First-principles data

| Formula | Space group | Method | Average volume per atom [A^3/atom] |
|---|---|---|---|
| In₃Tl₂RbF₁₂ | R3̄m, #166 | DFT-r2SCAN | 19 |